When Ta₄ScC₄ (space group I4/m) is calculated with PBEsol, the density is 12.25 g/cc, the energy relative to competing phases is -22 meV per atom and the electronic DOS g(EF) is 0.18 per eV per atom. We ran r2SCAN on Pt16Sn16S15 (space group P1) and found that its enthalpy of formation is -0.61 eV per atom. When ULi₃O₃N (space group P6₃/mmc) is calculated with r2SCAN, the volume per atom is 11.6 Å³ per atom. We ran r2SCAN's bands fitted to HSE06's (with spin-orbit coupling) on IrSbAs (space group P2₁/c) (temperature: 600, bands: hse06, carriers: holes, doping: 19) and found that its input bandgap (HSE06+SOC) is 1.26 eV. We ran r2SCAN on the SnBaGe (001) surface (space group Pnma) and found that its surface energy per unit area is 0.40 J m⁻². We ran r2SCAN on Au₂RaSiS₄ (space group I222) and found that its volume per atom is 25.6 Å³ per atom. When Nb₂B₂C (space group R-3m) is calculated with r2SCAN, the shear modulus μ is 196 GPa and the tensile modulus is 483 GPa. We ran r2SCAN, of the electrons alone, at long wavelengths on Hf₃Y₂O₉ (space group P-1) and found that its refractive index anisotropy (Δn) is 0.037 and its refraction index is 2.076.